First-principles data

Within SG4, RuGe2 (C2/m) is found to have a density of states within about 0.2 eV of the Fermi energy of 0.217 states/eV per atom. Within rMS-RPBEl, Al2GaN2As (I4mm) is found to have a density of states within about 0.2 eV of the Fermi energy of 0.195 states/eV per atom. Cu6Sn2BiSb (P-6m2) was studied in OFR2 (remark: doubtful: the k-mesh, or the interpolation on it, may be too coarse), where its density of states within about 0.2 eV of the Fermi energy equals 0.328 states/eV per atom. Within PBEsol, Mo3C2 (P4/mbm) is found to have a density of states within about 0.2 eV of the Fermi energy of 0.621 states/eV per atom. Within r2SCAN+rVV10, TiNi2Si6 (P-3m1) (biaxially strained by -2% in the (0001) plane) is found to have a density of states within about 0.2 eV of the Fermi energy of 0.342 states/eV per atom. Within TM, LaAuGa2Al4 (P4/mmm) is found to have a density of states within about 0.2 eV of the Fermi energy of 0.247 states/eV per atom. U2N2Te (P-3m1) was studied in PBEsol+SOC (remark: doubtful), where its density of states within about 0.2 eV of the Fermi energy equals 1.730 states/eV per atom, its highest spin magnetic moment among all atomic sites equals 1.132 μB and its largest absolute orbital contribution to an atom's magnetic moment equals 1.669 μB. Pd8TeSe (C2) (-1% biaxial strain in the (001) plane) was studied in r2SCAN, where its density of states within about 0.2 eV of the Fermi energy equals 0.652 states/eV per atom, its E_strain equals 0.508 meV atom⁻¹ and its average in-plane stress (σ_xx + σ_yy)/2 (tensile > 0) equals -0.588 GPa.